Compound & Symmetry & Case & experiment & Functional & Remark & Result \\
\hline
ZrTiNi2Ge2 & R3m & - & - & N12 & - & computed lowest direct bandgap 0.810 eV \\
AgSrO2 (110) & C2/m & film thickness 20.0 Å & - & r²SCAN+rVV10 & - & surface energy per unit area 1.63 J/m2 \\
HgCd4SeTe4 & Cm & - & - & HISS & - & computed lowest direct bandgap 1.329 eV \\
UAsSb & P4/nmm & neutral antisite Sb on the As sublattice (Sb(As)), 24-atom simulation cell & - & PBEsol & - & average DOS within approximately ±0.4 eV of the Fermi level 1.965 states/eV per atom; maximum site-projected spin moment 1.679 μB \\
wurtzite zinc sulphide & - & neutral interstitial Zn (Zn(i)), 36-atom supercell, S-rich conditions & - & PBEsol & - & energy of formation 4.69 eV \\
SnLi4O4 & Cmcm & - & - & PBEsol & - & average electron effective mass 0.51 m_0 \\
TaNO & I41md & (100) surface, 7.8 Å film & bulk TaNO (P21/c): band gap = 2.5 eV (approximate value) & vdW-DF2 & - & computed Eg 2.02 eV \\
W5Ta2 & R-3m & Mo dopant on a W site (Mo(W)) (next to 4 Ta and 4 W), sublattice concentration 1/20 & - & PBEsol & - & average DOS within approximately ±0.4 eV of the Fermi level 0.415 states/eV per atom \\
PdNiRh8Ti6 & I4/mmm & - & - & PET-OMat-S (machine-learned potential) & - & shear sound speed (polycrystalline) 2.425 km/s; ΘD (elastic) 332.6 K \\
Pt3CoFe2 (110) & P2/m & film thickness 9.2 Å & - & r²SCAN+rVV10 & - & magnetization M 1.67 μB/atom \\
Cu4Co3 & R3m & - & - & PBEsol & - & lattice constant a 2.477 Å; lattice parameter c 43.14 Å \\
SrBaSi & Pnma & - & - & r2SCAN & - & modulus of rigidity (Hill average) 16.81 GPa; Hill Young's modulus EH 42.33 GPa; Poisson's ratio (Hill) 0.259; isotropic aggregate VP 3.654 km/s; shear sound speed (polycrystalline) 2.083 km/s; ΘD (elastic) 208.4 K \\
AuAgBa2Sb2 & P-6m2 & neutral antisite Ag on the Ba sublattice (Ag(Ba)), 24-atom simulation cell & - & PBEsol & - & average DOS within approximately ±0.4 eV of the Fermi level 0.197 states/eV per atom \\
CrTaN & P31m & S dopant on a N site (S(N)) (site 2 of 2), sublattice concentration 1/9 & - & r2SCAN & - & energy of substitution 0.88 eV \\
AuNiSb & F-43m & neutral Au vacancy, 24-atom cell & - & PBEsol & - & average DOS within approximately ±0.4 eV of the Fermi level 0.588 states/eV per atom \\
ZnHgCdTe3 & P3m1 & In dopant on a Zn site (In(Zn)) (site 2 of 2), sublattice concentration 1/8 & - & HSE06 & - & computed widest gap in the density of states around EF 0.590 eV; computed electronic gap between occupied and empty levels 0.000 eV \\
ilmenite-type magnesium titanate & - & Si dopant on a Mg site (Si(Mg)), sublattice concentration 1/8 & - & MS1 & doubtful: it includes the strain energy of another functional's geometry & energy of substitution 3.60 eV \\
CaMg2Au2 & P2/m & Pd substituting for Au, 1 in 12 & - & r²SCAN+rVV10 & - & energy of substitution 0.04 eV \\
SrCa3O4 & Pm-3m & Bi substituting for Sr, 1 in 4 & - & DD-RSH-CAM & doubtful & total spin magnetic moment of the cell 0.250 μB; maximum site-projected spin moment 0.061 μB \\
Ni2FeMn2 & C2/m & - & - & r2SCAN & doubtful: the cells may be in different spin or electronic states, so their differences needn't come from the stated change & magnetization M 1.71 μB/atom \\
Zn2AgBO4 (100) & I-42m & film thickness 11.8 Å & - & r2SCAN & - & mean NN distance 1.705 Å; slab thickness between the outermost nuclei 11.17 Å; closest atom–atom distance 1.429 Å \\
ZnRe2O8 (zinc perrhenate) & P-3m1 & two-dimensional structure, number of layers: 1 & - & r²SCAN+D3(BJ) & - & VBM depth below vacuum 9.16 eV \\
AgPt2Mo (110) & P4/mmm & film thickness 7.9 Å & - & HSE06 & - & computed Eg 0.00 eV \\
Al2Ga3N4P & Cm & neutral antisite Al on the Ga sublattice (Al(Ga)) (site 1 of 3), vs. pure elements, 30 atoms/cell & - & r²SCAN-L & doubtful: it includes the strain energy of another functional's geometry & energy of formation -1.52 eV \\